crystal, space group, system, theory, result
(001) PdAu2Sn2 surface, No. 15, film thickness 13.1 Å, PBEsol, work function 4.64 eV
(010) Ag2SnSSe2 surface, No. 36, film thickness 10.9 Å, r2SCAN+rVV10, electron affinity 4.83 eV